DFT results

According to r2SCAN+rVV10, Ba2Pd2Al (space group R-3m) has a reflectance (450 nm) of 43 %, a reflectance (550 nm) of 40 %, a reflectance (633 nm) of 50 % and a reflectance (650 nm) of 53 %.
According to r²SCAN, monoclinic Ca2AuAs2 (space group C2/m, No. 12) has a reflectance (450 nm) of 43 %, a reflectance (550 nm) of 38 %, a reflectance (633 nm) of 42 % and a reflectance (650 nm) of 43 %.
At the r²SCAN level, tetragonal Ca6AgGa2 (space group P42/mnm, No. 136) shows a reflectance (450 nm) of 66 %, a reflectance (550 nm) of 66 %, a reflectance (633 nm) of 69 % and a reflectance (650 nm) of 69 %.
According to r²SCAN, TaNb4Sn (space group C2/m) has a reflectance (450 nm) of 51 %, a reflectance (550 nm) of 56 %, a reflectance (633 nm) of 56 % and a reflectance (650 nm) of 56 %.
According to r2SCAN+rVV10, orthorhombic Ba2CuS3 (space group Immm, No. 71) has a reflectance (450 nm) of 19 %, a reflectance (550 nm) of 19 %, a reflectance (633 nm) of 18 % and a reflectance (650 nm) of 17 %.
At the r²SCAN level, monoclinic La3CoC4 (space group C2/m, No. 12) shows a reflectance (450 nm) of 38 %, a reflectance (550 nm) of 45 %, a reflectance (633 nm) of 49 % and a reflectance (650 nm) of 50 %.
According to r²SCAN, PrAuSn (space group P63mc) has a reflectance (450 nm) of 47 %, a reflectance (550 nm) of 60 %, a reflectance (633 nm) of 62 % and a reflectance (650 nm) of 62 %.
At the r²SCAN level, orthorhombic Ba2SrAl2Si2 (space group Immm, No. 71) shows a reflectance (450 nm) of 44 %, a reflectance (550 nm) of 40 %, a reflectance (633 nm) of 43 % and a reflectance (650 nm) of 43 %.
At the r²SCAN level, orthorhombic Sr6MgAg5 (space group Immm, No. 71) shows a reflectance (450 nm) of 51 %, a reflectance (550 nm) of 42 %, a reflectance (633 nm) of 39 % and a reflectance (650 nm) of 40 %.
According to r²SCAN, Ba2ZnGa2 (space group Immm) has a reflectance (450 nm) of 41 %, a reflectance (550 nm) of 48 %, a reflectance (633 nm) of 48 % and a reflectance (650 nm) of 48 %.
According to r²SCAN, cubic Pu3SnC (space group Pm-3m, No. 221) has a reflectance (450 nm) of 47 %, a reflectance (550 nm) of 47 %, a reflectance (633 nm) of 48 % and a reflectance (650 nm) of 48 %.
At the r²SCAN level, trigonal La2Pd4InAl (space group P-3m1, No. 164) shows a reflectance (450 nm) of 37 %, a reflectance (550 nm) of 36 %, a reflectance (633 nm) of 52 % and a reflectance (650 nm) of 55 %.